Task: estimate the rSCAN result for potassium bismuth ruthenium oxide (KBiRu2O6) [Imm2] (-4.5% uniaxial strain along [001]).
Answer: net moment 0.40 μB per atom

Q: What does r2SCAN meta-GGA give for sodium chromium cobalt oxide (Na3Cr2CoO6) [C2/m]?
A: The net moment is 0.00 μB per atom.

Task: estimate the GGA-PBEsol result for Li2MgMnPd4 intermetallic [R-3m] (-1.2% biaxial strain in the (0001) plane).
Answer: net moment 0.56 μB per atom

Task: estimate the revTPSS result for tetragonal FeTe [P4/nmm].
Answer: net moment 1.01 μB per atom

Q: What does LAK give for L12 PtFe3 [Pm-3m]?
A: The net moment is 2.35 μB per atom.
Experiment gives it a saturation moment per atom of 2.2 μB (Cu3Au (L1_2) type, ordered, extrapolated to 0 K, magnetization).

Task: estimate the GGA-PBE result for Fe3NiP [Pm-3m].
Answer: net moment 1.43 μB per atom

Task: estimate the AM05 result for MnCoTe2S2 [Pm] (+3.6% biaxial strain in the (001) plane).
Answer: net moment 0.34 μB per atom

Task: estimate the RPBE result for titanium niobium oxide (TiNbO4) [I-4m2] (+3.6% biaxial strain in the (001) plane, other dimensions held).
Answer: net moment 0.12 μB per atom

Q: What does r2SCAN meta-GGA give for lithium chromium selenide (Li2CrSe2) [P-4m2]?
A: The net moment is 0.80 μB per atom.

Task: estimate the r2SCAN meta-GGA result for iron platinum boride (FePtB2) [Amm2].
Answer: net moment 0.46 μB per atom

Task: estimate the GGA-PBE result for MoCoP [Pnma].
Answer: net moment 0.00 μB per atom

Task: estimate the GGA-PBE result for FeNiCdZn [Pmm2] (-1.2% biaxial strain in the (001) plane).
Answer: net moment 0.73 μB per atom

Task: estimate the GGA-PBE result for C14 Laves phase NbFe2.
Answer: net moment 0.73 μB per atom

Task: estimate the GGA-PBE result for Co3Sn2 intermetallic [R-3m] (+4.5% biaxial strain in the (0001) plane).
Answer: net moment 0.43 μB per atom

Task: estimate the GGA-PBEsol result for CoAu2Cu intermetallic [C2/m] (at 3 GPa).
Answer: net moment 0.42 μB per atom

Task: estimate the LAK result for GeVCSn [P3m1] (on the lattice of GeSiCSn).
Answer: net moment 0.25 μB per atom